{"formula": "ZrICl", "sg": "P1", "case": "ordered Cm structure", "xc": "PET-MAD-S 1.6+D3(BJ) (machine-learned potential)", "energy per atom referenced to the C2/m atomic arrangement [meV per atom]": 34.46}